Mo at the (11-21)[1-100] symmetric tilt boundary in hexagonal close-packed Ru (dopant on Ru site, 1.19 dopant atoms/nm²) was studied in DFT (r2SCAN), where its minimum Mo-Ru internuclear distance equals 2.55 angstrom, its Bader charge of the Mo solute equals 0.85 e and its dilation normal to the GB plane relative to the clean GB equals 0.01 angstrom.